Calculated properties

substitutional Mn on Si sites at the (110) twin boundary of MnP-type NiSi, on the Si site under the strongest compression, 1 solute/0.68 nm² by r²SCAN (remark: not checked against measurements) => segregation energy from substitutional solution in the NiSi bulk (negative when the solute is bound) -0.71 eV